DFT results

## clean W(110) vs. amorphous SiO2 with 4.1 OH/nm², initial uptake of trichloro(cyclopentadienyl)hafnium after the inhibitor aniline (100 Pa; a full layer wherever it stays), precursor gas at 10 Pa
transition-state theory on rev-vdW-DF2//r2SCAN+rVV10 (no better than guessing on published processes) results
remark: this method missed its lab check on sticking probabilities; first steps on ideal surfaces, not a film's selectivity; one patch of a glass that a learned potential made; the limits are for a further step that takes 1 s or no time; the slab has a lower form; this approach missed its lab check on selectivity; uptake on SiO2 may be too low; uptake on W(110) may be too high
lower limit of log10 of the uptake-rate ratio W(110)/SiO2 at 150 °C: 0.3
lower limit of log10 of the uptake-rate ratio W(110)/SiO2 at 250 °C: 0.4
lower limit of log10 of the uptake-rate ratio W(110)/SiO2 at 350 °C: 0.5
upper limit of log10 of the uptake rate on W(110) over that on SiO2 at 150 °C: 2.3
upper limit of log10 of the uptake rate on W(110) over that on SiO2 at 250 °C: 3.0
upper limit of log10 of the uptake rate on W(110) over that on SiO2 at 350 °C: 3.4